Computed values

With r2SCAN+U, we obtain for Mg3FeAl8Si10O36 (C2) a Fe magnetic moment of 3.52 μ_B.
Calculations on CrCo7 (Fm-3m) with DFT-r2SCAN yield a Cr magnetic moment of -2.85 μ_B.
With DFT-r2SCAN, we obtain for scheelite-type europium vanadate a Eu magnetic moment of 5.98 μ_B and an O magnetic moment of -0.03 μ_B.
With DFT-r2SCAN, we obtain for Zr3AuC2 (P6_3/mmc) an Au magnetic moment of 0.05 μ_B.
Calculations on La3ZnAl (Cmcm) with DFT-r2SCAN yield a Zn magnetic moment of -0.04 μ_B.
Calculations on Ni5Rh2 (C2/c) with DFT-r2SCAN yield a Rh magnetic moment of 0.96 μ_B.
Calculations on LiSrVF6 (P-31c) with r2SCAN+U yield a V magnetic moment of 1.54 μ_B.
With DFT-r2SCAN, we obtain for CrRh3Ir2 (P2_1/m) a Cr magnetic moment of 2.44 μ_B.